Calculations on an ordered monolayer of the sulfonic acid C6H6O3S (R-SO3H → RSO3* + H*, R = phenyl, H* on a surface anion) on bare rutile TiO2(110) (3.49 molecules per nm², 2 per cell) with rev-vdW-DF2 (remark: this kind of calculation missed its lab check; sensitive to the slab's thickness) yield a monolayer thickness (from the uncoated surface's top atom to the molecules', not counting H) of 5.3 Å.